| Formula | Symmetry | Theory | Result |
|---|---|---|---|
| ZrPd14In | P4/mmm | r²SCAN | plasma frequency ω_p 3.94 eV; rms Fermi velocity ⟨v_F²⟩^(1/2) 3.23 ×10⁵ m/s; figure of merit ρ_0λ 12.3 ×10⁻¹⁶ Ω m²; smallest principal plasma frequency 3.50 eV; largest principal plasma frequency 4.14 eV; product of resistivity and electron mean free path along the most favourable axis 11.6 ×10⁻¹⁶ Ω m² |
| Y3Ni2Ge4 | C2/m | r²SCAN | R(450 nm) 45 %; R(550 nm) 43 %; R(633 nm) 46 %; R(650 nm) 47 % |
| K2Ba2US6 | C2/m | r²SCAN+rVV10 | Bader volume averaged over K sites 22.6 Å^3; Bader volume averaged over Ba sites 27.9 Å^3; Bader volume averaged over U sites 17.5 Å^3; Bader volume averaged over S sites 36.4 Å^3 |
| Cs2GaSb2 | Pnma | r²SCAN+rVV10 | effective mass of electrons along the crystallographic c axis 0.31 m_0; electron m* (∥ a) 0.75 m_0; electron effective mass along the b axis 1.5 m_0 |